First-principles data

tetragonal Rh9FeTi2 (#123) by r2SCAN => 3d orbital population per Ti atom (occupied states) 2.7, EF-referenced center of mass of the occupied Ti 3d partial DOS -2.45 eV, 3d orbital population per Fe atom (occupied states) 6.4, EF-referenced center of mass of the occupied Fe 3d partial DOS -3.57 eV, 4d orbital population per Rh atom (occupied states) 8.2, EF-referenced center of mass of the occupied Rh 4d partial DOS -2.87 eV
monoclinic AgNaCsF6 (#5) by r2SCAN => 5p orbital population per Cs atom (occupied states) 6.0, band center ε_5p − E_VBM of occupied Cs states -5.07 eV, 4d orbital population per Ag atom (occupied states) 8.6, band center ε_4d − E_VBM of occupied Ag states -4.88 eV, 2p orbital population per F atom (occupied states) 5.6, band center ε_2p − E_VBM of occupied F states -2.42 eV
C20H18B2N2O12 (P-1) by r²SCAN+rVV10 => 2p orbital population per C atom (occupied states) 2.6, band center ε_2p − E_VBM of occupied C states -4.57 eV, 1s orbital population per H atom (occupied states) 0.6, band center ε_1s − E_VBM of occupied H states -6.02 eV, 2p orbital population per B atom (occupied states) 1.3, band center ε_2p − E_VBM of occupied B states -3.93 eV
monoclinic C6H4CuN6O2 (#11) by r²SCAN+rVV10 => 3d orbital population per Cu atom (occupied states) 9.3, band center ε_3d − E_VBM of occupied Cu states -2.20 eV, 2p orbital population per C atom (occupied states) 2.3, band center ε_2p − E_VBM of occupied C states -5.89 eV, 2p orbital population per O atom (occupied states) 4.7, band center ε_2p − E_VBM of occupied O states -3.69 eV
tetragonal Be3Pd2Rh (#123) by r2SCAN => 4d orbital population per Rh atom (occupied states) 8.3, EF-referenced center of mass of the occupied Rh 4d partial DOS -2.88 eV, 4d orbital population per Pd atom (occupied states) 9.2, EF-referenced center of mass of the occupied Pd 4d partial DOS -3.86 eV
tetragonal Zn3AuLa4 (#123) by r2SCAN => 3d orbital population per Zn atom (occupied states) 9.9, EF-referenced center of mass of the occupied Zn 3d partial DOS -7.17 eV
Ti5Al2C3 (R-3m) by r2SCAN => 3d orbital population per Ti atom (occupied states) 2.8, EF-referenced center of mass of the occupied Ti 3d partial DOS -2.41 eV, 3p orbital population per Al atom (occupied states) 2.4, EF-referenced center of mass of the occupied Al 3p partial DOS -2.48 eV, 2p orbital population per C atom (occupied states) 3.3, EF-referenced center of mass of the occupied C 2p partial DOS -3.34 eV
monoclinic C10H6Br4Cl2CuN2 (#15) by r²SCAN+rVV10 => 3d orbital population per Cu atom (occupied states) 9.3, band center ε_3d − E_VBM of occupied Cu states -2.10 eV, 2p orbital population per C atom (occupied states) 2.7, band center ε_2p − E_VBM of occupied C states -5.29 eV, 2p orbital population per N atom (occupied states) 3.5, band center ε_2p − E_VBM of occupied N states -5.27 eV
NSe2 (P1) by r²SCAN+rVV10 => 2p orbital population per N atom (occupied states) 3.0, band center ε_2p − E_VBM of occupied N states -6.63 eV, 4p orbital population per Se atom (occupied states) 3.9, band center ε_4p − E_VBM of occupied Se states -2.98 eV
monoclinic MoSrBa2O6 (#12) by r2SCAN => 5p orbital population per Ba atom (occupied states) 5.9, band center ε_5p − E_VBM of occupied Ba states -10.78 eV, 4d orbital population per Mo atom (occupied states) 3.3, band center ε_4d − E_VBM of occupied Mo states -3.78 eV, 2p orbital population per O atom (occupied states) 5.1, band center ε_2p − E_VBM of occupied O states -1.66 eV
monoclinic C12H12CoS (#5) by r²SCAN+rVV10 => 3d orbital population per Co atom (occupied states) 7.7, band center ε_3d − E_VBM of occupied Co states -1.58 eV, 2p orbital population per C atom (occupied states) 3.1, 1s orbital population per H atom (occupied states) 0.7, band center ε_1s − E_VBM of occupied H states -7.15 eV, 3p orbital population per S atom (occupied states) 4.3
RbDyO2 (R-3m) by r2SCAN => 4p orbital population per Rb atom (occupied states) 5.9, band center ε_4p − E_VBM of occupied Rb states -9.99 eV, 5d orbital population per Dy atom (occupied states) 1.3, band center ε_5d − E_VBM of occupied Dy states -1.60 eV, 2p orbital population per O atom (occupied states) 5.1, band center ε_2p − E_VBM of occupied O states -1.05 eV
Ti5In2Sb (I4/mmm) by r2SCAN => 5s orbital population per Sb atom (occupied states) 1.5, EF-referenced center of mass of the occupied Sb 5s partial DOS -10.64 eV, 5p orbital population per Sb atom (occupied states) 3.7, EF-referenced center of mass of the occupied Sb 5p partial DOS -4.13 eV
Cu3ZnCr8Se16 (R3m) by r2SCAN => 3d orbital population per Cu atom (occupied states) 9.7, EF-referenced center of mass of the occupied Cu 3d partial DOS -2.19 eV, 3d orbital population per Zn atom (occupied states) 10, EF-referenced center of mass of the occupied Zn 3d partial DOS -7.15 eV, 3d orbital population per Cr atom (occupied states) 4.7, EF-referenced center of mass of the occupied Cr 3d partial DOS -2.14 eV
Ag5AuF8 (I-4) by r2SCAN => 4d orbital population per Ag atom (occupied states) 9.9, band center ε_4d − E_VBM of occupied Ag states -1.29 eV, 5d orbital population per Au atom (occupied states) 8.7, band center ε_5d − E_VBM of occupied Au states -4.66 eV, 2p orbital population per F atom (occupied states) 5.6, band center ε_2p − E_VBM of occupied F states -4.26 eV
monoclinic Ga2Sr3Ge4 (#12) by r2SCAN => 4p orbital population per Ge atom (occupied states) 3.3, EF-referenced center of mass of the occupied Ge 4p partial DOS -2.56 eV
hexagonal SnPdHo (#189) by r2SCAN => 5d orbital population per Ho atom (occupied states) 2.1, EF-referenced center of mass of the occupied Ho 5d partial DOS -2.50 eV, 4d orbital population per Pd atom (occupied states) 9.3, EF-referenced center of mass of the occupied Pd 4d partial DOS -3.62 eV, 5s orbital population per Sn atom (occupied states) 1.3, EF-referenced center of mass of the occupied Sn 5s partial DOS -7.83 eV
tetragonal In5PtSc (#123) by r2SCAN => 3d orbital population per Sc atom (occupied states) 2.0, EF-referenced center of mass of the occupied Sc 3d partial DOS -1.99 eV, 5d orbital population per Pt atom (occupied states) 9.0, EF-referenced center of mass of the occupied Pt 5d partial DOS -4.01 eV, 5s orbital population per In atom (occupied states) 1.1, EF-referenced center of mass of the occupied In 5s partial DOS -6.12 eV
monoclinic Al3ZnTi6 (#11) by r2SCAN => 3d orbital population per Ti atom (occupied states) 3.0, EF-referenced center of mass of the occupied Ti 3d partial DOS -1.36 eV, 3d orbital population per Zn atom (occupied states) 9.9, EF-referenced center of mass of the occupied Zn 3d partial DOS -7.35 eV, 3p orbital population per Al atom (occupied states) 2.6, EF-referenced center of mass of the occupied Al 3p partial DOS -2.78 eV
GaC4N2H4I3 (P-1) by r²SCAN+rVV10 => 4s orbital population per Ga atom (occupied states) 1.0, band center ε_4s − E_VBM of occupied Ga states -6.95 eV, 4p orbital population per Ga atom (occupied states) 1.6, band center ε_4p − E_VBM of occupied Ga states -4.75 eV, 2p orbital population per C atom (occupied states) 2.5, band center ε_2p − E_VBM of occupied C states -5.45 eV
Y2MgIr4Ga3 (P-4m2) by r2SCAN => 4p orbital population per Ga atom (occupied states) 2.4, EF-referenced center of mass of the occupied Ga 4p partial DOS -3.47 eV
rhombohedral CaTl3Na3Br8 (#166) by r²SCAN+rVV10 => 6s orbital population per Tl atom (occupied states) 1.9, band center ε_6s − E_VBM of occupied Tl states -3.59 eV, 6p orbital population per Tl atom (occupied states) 0.8, 4p orbital population per Br atom (occupied states) 5.6, band center ε_4p − E_VBM of occupied Br states -1.77 eV
monoclinic Mn3SrO6 (#9) by r²SCAN+U => 3d orbital population per Mn atom (occupied states) 4.9, band center ε_3d − E_VBM of occupied Mn states -4.03 eV, 2p orbital population per O atom (occupied states) 5.1, band center ε_2p − E_VBM of occupied O states -3.35 eV
orthorhombic ErSeF (#62) by r2SCAN => 5d orbital population per Er atom (occupied states) 1.4, band center ε_5d − E_VBM of occupied Er states -3.56 eV, 4p orbital population per Se atom (occupied states) 4.7, band center ε_4p − E_VBM of occupied Se states -1.85 eV, 2p orbital population per F atom (occupied states) 5.6, band center ε_2p − E_VBM of occupied F states -5.93 eV
(H3O)SO3F (Pnma) by r²SCAN+rVV10 => 2p orbital population per F atom (occupied states) 5.4, band center ε_2p − E_VBM of occupied F states -4.72 eV
monoclinic CrCeP2N6 (#15) by r2SCAN => 5d orbital population per Ce atom (occupied states) 1.5, EF-referenced center of mass of the occupied Ce 5d partial DOS -3.69 eV, 4f orbital population per Ce atom (occupied states) 1.0, EF-referenced center of mass of the occupied Ce 4f partial DOS -1.46 eV, 3d orbital population per Cr atom (occupied states) 4.3, EF-referenced center of mass of the occupied Cr 3d partial DOS -2.71 eV
rhombohedral AlZn2Pd4Y (#166) by r2SCAN => 3p orbital population per Al atom (occupied states) 2.5, EF-referenced center of mass of the occupied Al 3p partial DOS -3.74 eV
Cs3AcPu2S6 (C2/m) by r²SCAN+rVV10 => 5p orbital population per Cs atom (occupied states) 5.9, band center ε_5p − E_VBM of occupied Cs states -9.18 eV, 6d orbital population per Ac atom (occupied states) 1.7, 5f orbital population per Ac atom (occupied states) 0.4, band center ε_5f − E_VBM of occupied Ac states -2.93 eV, 6d orbital population per Pu atom (occupied states) 2.0
rhombohedral AgBS2 (#161) by r2SCAN => 4d orbital population per Ag atom (occupied states) 9.9, band center ε_4d − E_VBM of occupied Ag states -2.95 eV, 2p orbital population per B atom (occupied states) 2.3, 3p orbital population per S atom (occupied states) 4.5, band center ε_3p − E_VBM of occupied S states -3.43 eV
orthorhombic Rh4Ti3Si (#51) by r2SCAN => 3d orbital population per Ti atom (occupied states) 2.8, EF-referenced center of mass of the occupied Ti 3d partial DOS -2.72 eV, 4d orbital population per Rh atom (occupied states) 8.3, EF-referenced center of mass of the occupied Rh 4d partial DOS -3.44 eV, 3p orbital population per Si atom (occupied states) 3.0, EF-referenced center of mass of the occupied Si 3p partial DOS -4.47 eV
rhombohedral VCaO2 (#166) by r²SCAN+U => 3d orbital population per V atom (occupied states) 3.5, band center ε_3d − E_VBM of occupied V states -1.28 eV, 2p orbital population per O atom (occupied states) 5.2, band center ε_2p − E_VBM of occupied O states -4.62 eV
tetragonal Sc2Ce2Si2C (#139) by r2SCAN => 2p orbital population per C atom (occupied states) 3.3, EF-referenced center of mass of the occupied C 2p partial DOS -2.29 eV